1. RbBiSiS4 [P21/c]: r²SCAN+rVV10 ΔE_hull 0.0 meV per atom, cohesive energy Ec 3.87 eV per atom, calculated density 4.08 g/cm³, ΔEf with SOC -0.895 eV per atom; vs measured: RbBiSiS4 (monoclinic): density 4.015 g/cm³ (153 K, X-ray density)
2. monoclinic Ba6IrP2I3 [C2/m]: r²SCAN+rVV10 ΔE_hull 0.0 meV per atom, cohesive energy Ec 4.17 eV per atom, calculated density 5.23 g/cm³, ΔEf with SOC -1.445 eV per atom
3. cubic K4CaPu3O12 [Im-3m]: DFT-r2SCAN Pu spin moment magnitude (with SOC) 1.79 μ_B, total spin moment M_spin with spin–orbit coupling (SOC) 5.65 μB per formula unit
4. orthorhombic Hf6Zn5Ga [Immm]: DFT-r2SCAN free-carrier plasma energy without interband screening 3.19 eV, lowest of the three principal unscreened plasma energies 3.09 eV, lowest plasmon energy ħω_pl 16.15 eV, solar-weighted absorptance of an optically thick sample 45 %, luminous transmittance of a 10 nm thick film 17 %, spectral width of the hyperbolic regime 0.00 eV